cubic NiMn2Se4 (Fd-3m, cubic) was studied in DFT (r2SCAN), where its formation energy equals -0.66 eV per atom.
rhombohedral KNaCa2Cl6 (R3, rhombohedral) was studied in r2SCAN+rVV10, where its formation energy equals -2.56 eV per atom.
tetragonal SrNi4P3 (P4/mmm, tetragonal) was studied in DFT (r2SCAN), where its formation energy equals -0.73 eV per atom.
Pt2VSe3 (P21/m) was studied in r2SCAN+rVV10, where its formation energy equals -0.38 eV per atom.
monoclinic BiZnF5 (C2/c, monoclinic) was studied in DFT (r2SCAN), where its formation energy equals -2.47 eV per atom.
Within DFT (r2SCAN), monoclinic BaSr5Au3 (P2/m, monoclinic) is found to have a formation energy of -0.58 eV per atom.
Within DFT (r2SCAN), orthorhombic ScZrNi2 (Amm2, orthorhombic) is found to have a formation energy of -0.45 eV per atom.
Within DFT (r2SCAN), HfZrPd (P4/nmm) is found to have a formation energy of -0.50 eV per atom.
monoclinic Sr(SeH)Br (C2/m, monoclinic) was studied in r2SCAN+rVV10, where its formation energy equals -1.44 eV per atom.
Within DFT (r2SCAN), tetragonal YCuSn2 (P4/nmm, tetragonal) is found to have a formation energy of -0.48 eV per atom.
tetragonal La2Cu3Zn4Al (P-4m2, tetragonal) was studied in DFT (r2SCAN), where its formation energy equals -0.29 eV per atom.
Li3TbDy2S6 (C2/m) was studied in DFT (r2SCAN), where its formation energy equals -2.12 eV per atom.
Within DFT (r2SCAN), tetragonal Ti3ZnAl2 (P4/mmm, tetragonal) is found to have a formation energy of -0.39 eV per atom.
Within r2SCAN+rVV10, Pd4Te3Br4 (P-1) is found to have a formation energy of -0.42 eV per atom.
Within DFT (r2SCAN), Mg4Zn3 (I4/mmm) is found to have a formation energy of -0.02 eV per atom.
Within DFT (r2SCAN), orthorhombic Ti2TaW (Imma, orthorhombic) is found to have a formation energy of 0.05 eV per atom.